Calculated properties

[r2SCAN] F4Pt (space group #43) (remark: signs depend on the cell's orientation): piezoelectric stress coefficient (e15) = -0.09 C/m², piezoelectric stress coefficient (e24) = -0.08 C/m², piezoelectric stress coefficient (e31) = -0.36 C/m², piezoelectric stress coefficient (e32) = -0.37 C/m², piezoelectric stress coefficient (e33) = -0.30 C/m²
[r2SCAN+U and HSE06] CeF7Zr (space group #4) (remark: signs depend on the cell's orientation): piezoelectric stress coefficient (e14) = -0.02 C/m², piezoelectric stress coefficient (e16) = 0.14 C/m², piezoelectric stress coefficient (e21) = 0.09 C/m², piezoelectric stress coefficient (e22) = 0.23 C/m², piezoelectric stress coefficient (e23) = 0.08 C/m², piezoelectric stress coefficient (e25) = 0.01 C/m²
[r2SCAN+U and HSE06] CaO10P2V2 (space group #43) (remark: signs depend on the cell's orientation): piezoelectric stress coefficient (e15) = -0.56 C/m², piezoelectric stress coefficient (e24) = -0.07 C/m², piezoelectric stress coefficient (e31) = -0.69 C/m², piezoelectric stress coefficient (e32) = 0.02 C/m², piezoelectric stress coefficient (e33) = -0.27 C/m²
[r2SCAN] IrSiS (space group P21) (remark: signs depend on the cell's orientation): piezoelectric stress coefficient (e14) = -0.02 C/m², piezoelectric stress coefficient (e16) = -0.12 C/m², piezoelectric stress coefficient (e21) = -0.05 C/m², piezoelectric stress coefficient (e22) = -0.20 C/m², piezoelectric stress coefficient (e23) = -0.04 C/m², piezoelectric stress coefficient (e25) = 0.10 C/m²
[r2SCAN] B2O5Sn2 (space group #1) (remark: signs depend on the cell's orientation): piezoelectric stress coefficient (e11) = -0.21 C/m², piezoelectric stress coefficient (e12) = -0.01 C/m², piezoelectric stress coefficient (e13) = -0.11 C/m², piezoelectric stress coefficient (e14) = 0.18 C/m², piezoelectric stress coefficient (e15) = -0.12 C/m², piezoelectric stress coefficient (e16) = -0.07 C/m²
[r2SCAN] ZnGaAsS (space group R3m) (remark: signs depend on the cell's orientation): piezoelectric stress coefficient (e15) = -0.07 C/m², piezoelectric stress coefficient (e22) = -0.09 C/m², piezoelectric stress coefficient (e31) = -0.11 C/m², piezoelectric stress coefficient (e33) = 0.03 C/m²
[r2SCAN] As2La4O4S5 (space group #1) (remark: signs depend on the cell's orientation): piezoelectric stress coefficient (e11) = 0.09 C/m², piezoelectric stress coefficient (e12) = -0.07 C/m², piezoelectric stress coefficient (e13) = 0.13 C/m², piezoelectric stress coefficient (e14) = -0.38 C/m², piezoelectric stress coefficient (e15) = 0.16 C/m², piezoelectric stress coefficient (e16) = -0.04 C/m²
[r2SCAN+U and HSE06] Bi2MgMnO6 (space group #146) (remark: signs depend on the cell's orientation): piezoelectric stress coefficient (e11) = 0.71 C/m², piezoelectric stress coefficient (e14) = 0.75 C/m², piezoelectric stress coefficient (e15) = 2.85 C/m², piezoelectric stress coefficient (e22) = 1.34 C/m², piezoelectric stress coefficient (e31) = 1.94 C/m², piezoelectric stress coefficient (e33) = 3.11 C/m²